Calculated properties

tetragonal Pd4Te (space group P-421c)
functional: r²SCAN
electronic density of states near the Fermi level (within about 0.2 eV): 0.401 states/eV per atom

tetragonal Mg5NiZn4(110) (space group P4/mmm), 4.5 Å thick film
functional: WC
remark: doubtful
electronic density of states near the Fermi level (within about 0.2 eV): 0.424 states/eV per atom